Relaxed structures from a DFT study of Cu on In's site at the P core of the perfect 60° dislocation in InP (F-43m)

They can include metastable forms and reference structures, such as a clean host or a free molecule. Learned potentials proposed many of the starting structures, and made any amorphous part.

The defect in the dipole's cell (CuIn287P288), relaxed in r2SCAN:
576
Lattice="19.6787 -20.5315 -0.9592 23.5939 20.5315 0.4259 0 0 16.707" pbc="T T T"
P 25.755 -0.468 -0.319
P 23.934 -3.844 -0.039
In 19.078 -2.969 -0.049
In 26.345 -2.986 -0.035
P 21.716 -7.255 0.134
In 24.123 -6.407 0.108
P 16.742 -3.884 0.05
P 31.573 -3.561 0.106
P 21.517 -17.532 0.206
In 23.979 -16.655 0.202
P 24.143 -14.087 0.228
P 26.648 -10.667 0.209
In 21.786 -9.817 0.206
In 29.088 -9.802 0.24
P 29.09 -7.183 0.156
In 16.93 -6.426 0.207
In 31.517 -6.222 0.208
In 16.814 -16.694 0.264
P 16.958 -14.141 0.329
In 26.599 -13.259 0.25
In 19.352 -13.245 0.259
P 19.384 -10.686 0.259
In 14.653 -9.933 0.37
P 14.61 -7.419 0.362
In 12.021 -2.968 0.421
In 34.202 -2.89 0.415
P 12.249 -10.724 0.535
In 9.86 -6.548 0.629
P 42.146 -0.47 0.582
In 37.478 0.434 0.615
P 7.442 -7.298 0.747
P 35.004 -0.412 0.694
P 9.775 -4.034 0.775
P 38.004 2.956 0.766
In 5.329 -2.91 0.887
In 33.447 4.062 0.94
In 35.857 7.292 0.887
P 6.079 -0.434 1.05
P 33.439 6.568 1
In 1.323 0.469 1.108
In 8.571 0.571 1.129
P 31.089 3.182 1.073
In 31.027 10.709 1.096
P 9.422 2.977 1.186
In 28.662 7.362 1.175
P 28.629 9.89 1.202
P 11.767 6.077 1.308
P 26.313 6.43 1.309
P 14.198 9.81 1.278
P 21.478 9.811 1.349
In 16.625 10.662 1.34
In 23.874 10.69 1.308
P 23.944 13.248 1.34
P 16.721 13.252 1.336
In 26.334 14.154 1.285
Cu 11.811 3.722 1.375
In 26.444 3.884 1.367
P 19.103 6.388 1.402
In 14.096 7.17 1.352
In 21.504 7.248 1.382
In 19.165 14.09 1.371
P 19.399 16.654 1.435
P 26.526 16.705 1.369
In 21.857 17.544 1.436
P 16.829 2.962 1.492
P 24.104 2.965 1.487
In 19.233 3.822 1.503
P 14.869 -0.528 1.575
In 17.236 0.419 1.65
P 29.313 -0.416 1.733
In 24.522 0.433 1.737
P 22.159 -0.457 1.76
In 22.668 -2.983 2.026
In 31.418 0.858 2.031
P 20.286 -3.845 2.066
P 27.677 -3.8 2.09
In 15.5 -3.012 2.095
In 30.118 -2.892 2.134
P 25.376 -7.243 2.21
In 20.497 -6.397 2.217
In 27.8 -6.38 2.229
P 17.943 -17.577 2.345
In 20.361 -16.66 2.301
P 20.529 -14.101 2.343
In 22.95 -13.234 2.316
P 22.997 -10.666 2.297
P 30.279 -10.727 2.339
In 25.422 -9.821 2.289
P 18.119 -7.275 2.302
P 32.729 -7.157 2.319
P 13.282 -4.129 2.343
In 15.816 -13.259 2.432
In 18.197 -9.824 2.352
In 13.416 -6.619 2.447
P 15.823 -10.724 2.47
In 35.2 -6.388 2.46
P 35.392 -3.807 2.51
In 11.038 -9.9 2.628
In 37.91 -2.993 2.569
P 11.017 -7.387 2.697
P 38.573 -0.486 2.697
In 41.028 0.425 2.678
In 6.271 -6.453 2.848
P 11.6 -1.12 2.82
In 34.048 0.682 2.822
In 8.665 -3.144 2.882
In 36.95 3.918 2.869
P 6.301 -3.918 2.964
P 34.557 3.164 3.007
P 37.015 6.445 2.961
P 9.485 -0.726 3.135
In 32.255 7.376 3.102
P 2.504 -0.43 3.17
In 4.99 0.472 3.173
P 5.514 2.997 3.232
In 8.063 3.782 3.204
In 29.912 4.05 3.173
P 32.213 9.89 3.169
P 13.016 2.931 3.294
P 8.123 6.374 3.295
P 29.865 6.559 3.25
In 10.607 7.164 3.297
In 12.999 10.744 3.341
In 27.438 10.722 3.302
P 15.432 6.358 3.441
In 25.106 7.279 3.401
P 17.854 9.805 3.431
P 25.063 9.829 3.388
In 20.271 10.662 3.438
P 27.471 13.259 3.359
In 22.777 14.112 3.439
P 27.641 3.015 3.462
In 15.455 3.759 3.541
P 22.728 6.396 3.472
In 17.845 7.223 3.478
P 20.362 13.231 3.455
P 23.017 16.669 3.512
In 25.438 17.596 3.482
In 13.539 0.441 3.559
P 20.505 2.971 3.605
In 22.884 3.841 3.562
P 18.511 -0.45 3.791
In 20.891 0.431 3.805
In 28.07 0.504 3.784
P 25.752 -0.467 3.86
P 23.932 -3.842 4.14
In 19.043 -2.961 4.125
In 26.343 -2.985 4.143
P 16.698 -3.865 4.218
P 21.716 -7.252 4.312
P 29.091 -7.19 4.335
In 24.123 -6.404 4.285
P 31.573 -3.565 4.284
P 21.534 -17.534 4.377
In 16.813 -16.692 4.44
In 23.999 -16.665 4.358
P 24.149 -14.096 4.401
In 26.604 -13.274 4.41
In 19.35 -13.24 4.435
P 19.385 -10.682 4.437
P 26.649 -10.68 4.385
In 21.785 -9.814 4.381
In 29.085 -9.811 4.41
In 16.909 -6.407 4.38
In 31.516 -6.226 4.384
In 12.074 -3.175 4.36
P 16.96 -14.141 4.509
In 14.634 -9.875 4.567
P 14.568 -7.349 4.572
In 34.199 -2.892 4.59
P 12.241 -10.702 4.699
In 9.828 -6.563 4.799
P 42.176 -0.469 4.751
In 37.471 0.436 4.788
P 7.418 -7.31 4.921
P 9.784 -4.057 4.926
P 34.999 -0.413 4.87
P 38.003 2.956 4.943
In 5.37 -2.915 5.095
In 33.447 4.069 5.117
In 35.856 7.31 5.059
P 31.09 3.187 5.249
P 33.44 6.576 5.174
P 6.171 -0.445 5.256
In 8.727 0.408 5.324
In 1.368 0.462 5.264
In 31.018 10.7 5.274
P 9.258 2.921 5.364
In 11.857 3.651 5.45
In 28.658 7.359 5.353
P 14.207 9.833 5.45
P 28.622 9.885 5.379
In 26.44 3.881 5.544
P 11.775 6.28 5.462
P 26.309 6.427 5.486
In 14.19 7.213 5.512
P 21.484 9.815 5.524
In 16.641 10.674 5.512
In 23.88 10.694 5.484
P 16.727 13.26 5.511
P 23.956 13.252 5.518
In 19.172 14.094 5.546
In 26.348 14.159 5.464
P 16.838 2.969 5.649
P 19.107 6.393 5.575
In 21.509 7.251 5.557
P 19.409 16.658 5.61
P 26.557 16.711 5.56
In 21.87 17.547 5.609
P 14.86 -0.516 5.723
P 24.099 2.964 5.663
In 19.245 3.829 5.672
In 17.229 0.429 5.832
P 22.139 -0.458 5.93
P 29.316 -0.415 5.909
In 24.508 0.431 5.911
P 20.27 -3.843 6.233
In 22.654 -2.982 6.199
In 31.419 0.862 6.208
P 27.677 -3.801 6.267
In 15.473 -2.985 6.273
In 30.118 -2.892 6.311
P 25.377 -7.243 6.384
In 20.489 -6.395 6.391
In 27.8 -6.381 6.404
P 17.945 -17.577 6.517
In 20.363 -16.657 6.465
P 20.529 -14.099 6.515
In 22.948 -13.231 6.482
P 22.996 -10.664 6.47
P 30.278 -10.725 6.521
In 18.195 -9.817 6.526
In 25.421 -9.82 6.46
P 18.109 -7.267 6.471
P 32.729 -7.161 6.496
In 15.813 -13.253 6.605
P 15.821 -10.717 6.638
In 13.348 -6.456 6.632
In 35.2 -6.389 6.637
P 13.169 -3.925 6.553
P 35.39 -3.808 6.684
In 37.907 -2.993 6.739
In 11.046 -9.889 6.801
In 41.025 0.427 6.833
P 11.003 -7.375 6.87
P 38.571 -0.486 6.865
In 6.288 -6.433 7.033
In 34.049 0.684 6.999
In 36.95 3.923 7.042
In 8.791 -3.152 7.09
P 37.013 6.451 7.131
P 6.391 -3.895 7.161
P 34.557 3.166 7.182
P 2.521 -0.43 7.343
In 29.912 4.052 7.35
In 32.257 7.381 7.278
P 32.218 9.896 7.345
In 5.021 0.458 7.353
P 5.502 2.994 7.415
P 29.867 6.561 7.427
P 9.59 -0.721 7.498
In 8.018 3.78 7.451
P 8.117 6.368 7.477
In 10.581 7.182 7.541
In 13.005 10.741 7.525
In 27.443 10.729 7.48
P 27.486 13.269 7.54
P 13.148 2.869 7.631
P 27.641 3.015 7.638
P 15.451 6.381 7.629
P 22.728 6.397 7.649
In 25.106 7.281 7.578
P 17.861 9.816 7.608
P 25.066 9.833 7.566
In 20.279 10.668 7.614
P 20.366 13.235 7.631
In 22.783 14.114 7.614
In 15.564 3.798 7.721
In 22.883 3.841 7.739
In 17.872 7.239 7.657
P 23.023 16.671 7.688
In 25.445 17.597 7.66
In 13.621 0.32 7.77
P 20.501 2.97 7.782
P 25.75 -0.468 8.03
P 18.498 -0.45 7.975
In 20.883 0.428 7.983
In 28.068 0.503 7.957
P 23.927 -3.844 8.31
In 19.031 -2.965 8.295
In 26.34 -2.986 8.317
P 16.679 -3.864 8.388
P 21.524 -17.531 8.546
In 23.981 -16.646 8.536
P 21.712 -7.253 8.484
P 29.092 -7.189 8.511
In 24.12 -6.406 8.459
P 31.574 -3.565 8.46
In 16.814 -16.69 8.613
P 24.143 -14.083 8.572
In 26.593 -13.256 8.591
In 19.351 -13.24 8.609
P 19.383 -10.682 8.61
P 26.647 -10.669 8.558
In 21.784 -9.815 8.556
In 29.085 -9.806 8.596
In 16.902 -6.407 8.554
In 31.518 -6.226 8.562
P 11.48 -0.666 8.646
P 16.958 -14.137 8.682
In 14.626 -9.859 8.72
P 14.548 -7.326 8.699
In 12.078 -3.125 8.732
In 34.201 -2.891 8.766
P 12.241 -10.706 8.87
P 42.149 -0.471 8.911
In 9.821 -6.608 8.991
P 35.004 -0.412 9.045
In 37.477 0.437 8.961
P 7.409 -7.327 9.106
P 38.004 2.959 9.117
P 9.806 -4.114 9.157
In 35.857 7.307 9.233
In 5.374 -2.928 9.274
In 33.448 4.067 9.292
P 33.44 6.574 9.348
In 1.325 0.471 9.405
P 31.09 3.184 9.424
P 6.103 -0.45 9.49
In 28.655 7.353 9.529
In 31.014 10.686 9.452
In 8.653 0.408 9.59
P 9.236 2.913 9.588
P 14.206 9.828 9.633
P 28.617 9.879 9.556
In 26.346 14.153 9.642
In 11.819 3.613 9.707
In 26.439 3.88 9.72
P 11.777 6.255 9.66
P 26.307 6.425 9.662
In 14.191 7.21 9.705
In 21.512 7.251 9.736
P 21.483 9.814 9.702
In 16.641 10.671 9.692
In 23.88 10.692 9.661
P 23.953 13.25 9.695
P 16.723 13.258 9.688
In 19.168 14.091 9.721
P 26.559 16.703 9.737
P 16.849 2.96 9.849
P 24.098 2.962 9.84
P 19.109 6.391 9.758
P 19.398 16.655 9.783
In 21.855 17.543 9.774
In 19.258 3.826 9.859
P 14.879 -0.535 10.005
In 17.25 0.414 10.047
P 22.147 -0.459 10.1
P 29.316 -0.416 10.082
In 24.514 0.429 10.083
P 20.267 -3.845 10.402
P 27.677 -3.801 10.44
In 22.654 -2.986 10.371
In 31.422 0.858 10.38
In 15.519 -3.003 10.49
In 30.118 -2.893 10.486
In 20.363 -16.661 10.642
P 22.997 -10.665 10.645
In 25.421 -9.819 10.641
P 18.104 -7.269 10.641
P 25.376 -7.242 10.558
In 20.487 -6.397 10.564
In 27.8 -6.381 10.582
P 17.946 -17.581 10.689
P 20.531 -14.102 10.689
In 22.949 -13.231 10.665
P 30.278 -10.727 10.701
In 18.192 -9.82 10.7
P 32.728 -7.161 10.674
In 15.81 -13.242 10.775
P 15.81 -10.702 10.801
In 13.378 -6.553 10.821
In 35.199 -6.39 10.815
P 13.252 -4.034 10.783
P 35.388 -3.809 10.861
In 37.905 -2.993 10.916
In 11.047 -9.923 10.983
P 38.571 -0.487 11.041
In 41.027 0.424 11.011
P 11.011 -7.414 11.054
In 6.283 -6.446 11.215
In 34.052 0.684 11.175
In 36.951 3.923 11.218
P 6.388 -3.907 11.345
In 8.796 -3.19 11.302
P 37.012 6.452 11.308
P 34.557 3.167 11.358
P 2.409 -0.424 11.505
In 4.849 0.5 11.487
In 29.912 4.044 11.526
In 32.256 7.368 11.454
P 32.215 9.88 11.522
P 5.474 3.01 11.588
P 29.865 6.553 11.602
In 7.99 3.825 11.662
P 8.104 6.4 11.653
In 10.578 7.179 11.743
P 25.064 9.831 11.744
In 13.003 10.742 11.71
In 27.441 10.725 11.658
P 27.479 13.264 11.719
P 9.55 -0.758 11.848
P 27.64 3.012 11.813
P 15.441 6.369 11.817
P 22.729 6.398 11.828
In 17.864 7.231 11.839
In 25.107 7.281 11.755
P 17.854 9.808 11.787
In 20.273 10.663 11.792
P 20.357 13.229 11.807
In 22.772 14.109 11.789
In 25.41 17.59 11.818
P 13.117 2.852 11.876
In 15.558 3.785 11.919
In 22.888 3.843 11.918
P 22.996 16.666 11.858
P 20.508 2.972 11.968
In 13.685 0.348 12.077
In 28.071 0.5 12.132
P 18.543 -0.452 12.161
P 25.752 -0.468 12.206
In 20.917 0.432 12.162
P 23.929 -3.845 12.482
In 19.062 -2.969 12.484
In 26.341 -2.987 12.491
In 24.121 -6.407 12.634
P 16.718 -3.877 12.589
P 31.574 -3.564 12.636
P 21.518 -17.53 12.729
In 23.978 -16.648 12.731
P 26.646 -10.665 12.738
In 21.785 -9.818 12.732
P 21.714 -7.256 12.655
P 29.091 -7.19 12.688
In 16.914 -6.422 12.737
In 31.516 -6.224 12.74
In 16.815 -16.696 12.785
P 16.96 -14.144 12.845
P 24.143 -14.083 12.755
In 26.595 -13.254 12.792
In 19.353 -13.245 12.784
P 19.384 -10.687 12.781
In 29.087 -9.811 12.783
In 14.633 -9.876 12.91
P 14.565 -7.347 12.911
In 34.202 -2.891 12.944
P 11.515 -0.889 12.902
In 12.133 -3.391 12.955
P 12.244 -10.712 13.06
P 42.135 -0.471 13.101
In 37.48 0.434 13.14
In 9.815 -6.678 13.176
P 35.006 -0.413 13.221
P 7.396 -7.356 13.284
P 9.795 -4.189 13.348
P 38.004 2.956 13.292
In 5.314 -2.933 13.422
In 35.859 7.301 13.416
In 33.448 4.066 13.471
P 33.441 6.572 13.529
P 5.881 -0.417 13.604
In 1.307 0.475 13.613
P 31.09 3.183 13.602
In 31.008 10.66 13.628
In 8.294 0.491 13.69
In 28.653 7.343 13.705
P 28.609 9.867 13.734
P 9.18 2.915 13.757
P 26.304 6.42 13.84
P 14.2 9.822 13.813
In 23.875 10.69 13.838
In 26.333 14.15 13.817
In 26.44 3.876 13.898
P 11.759 6.246 13.853
P 19.106 6.395 13.938
In 14.172 7.199 13.897
In 21.509 7.251 13.914
P 21.479 9.813 13.88
In 16.633 10.667 13.872
P 23.942 13.247 13.871
P 16.719 13.254 13.866
In 19.164 14.089 13.899
P 26.512 16.701 13.901
P 16.841 2.969 14.046
P 24.1 2.961 14.018
In 11.816 3.599 14.003
In 19.25 3.832 14.04
P 19.393 16.654 13.961
In 21.848 17.543 13.956
P 14.952 -0.521 14.207
In 17.306 0.434 14.221
P 22.16 -0.46 14.285
P 29.315 -0.415 14.261
In 24.523 0.429 14.263
P 20.291 -3.851 14.586
P 27.676 -3.799 14.616
In 22.671 -2.986 14.551
In 31.422 0.857 14.559
P 25.374 -7.241 14.736
In 20.499 -6.404 14.741
In 15.521 -3.017 14.667
In 30.118 -2.892 14.663
In 20.359 -16.661 14.827
In 22.947 -13.232 14.847
P 22.994 -10.664 14.824
In 25.42 -9.818 14.821
P 18.121 -7.281 14.82
In 27.799 -6.379 14.757
P 17.94 -17.577 14.87
P 20.527 -14.102 14.87
In 15.819 -13.272 14.948
P 30.279 -10.737 14.88
In 18.201 -9.83 14.877
P 32.728 -7.16 14.851
P 15.83 -10.739 14.971
In 13.401 -6.545 15.037
In 35.198 -6.39 14.994
P 35.39 -3.808 15.04
P 13.274 -4.03 15.088
In 37.907 -2.993 15.098
In 11.054 -9.92 15.174
P 11.032 -7.409 15.247
P 11.413 -0.807 15.238
P 38.57 -0.487 15.225
In 41.024 0.426 15.203
In 6.266 -6.465 15.387
In 8.689 -3.181 15.408
In 34.052 0.68 15.351
In 36.952 3.915 15.396
P 6.31 -3.93 15.49
P 34.557 3.163 15.536
P 37.015 6.442 15.487
In 32.257 7.372 15.635
P 9.304 -0.696 15.689
P 2.414 -0.426 15.706
In 4.856 0.508 15.741
In 29.913 4.047 15.704
P 32.221 9.886 15.703
P 5.482 3.011 15.775
P 8.115 6.392 15.836
P 29.866 6.556 15.78
In 27.434 10.716 15.835
In 8.026 3.805 15.897
In 25.105 7.277 15.933
P 25.059 9.826 15.92
In 12.997 10.741 15.891
P 27.465 13.253 15.893
P 27.642 3.013 15.992
P 15.432 6.371 15.999
P 22.728 6.397 16.004
In 10.606 7.152 15.984
In 17.848 7.228 16.017
P 17.852 9.808 15.965
In 20.269 10.662 15.97
P 20.354 13.229 15.985
In 22.768 14.108 15.968
P 22.991 16.666 16.039
In 25.403 17.592 16.005
In 13.61 0.509 16.14
P 20.507 2.972 16.144
In 15.469 3.779 16.098
In 22.886 3.843 16.095
P 13.011 2.974 16.239
P 18.556 -0.455 16.341
In 20.924 0.435 16.344
In 28.072 0.502 16.312
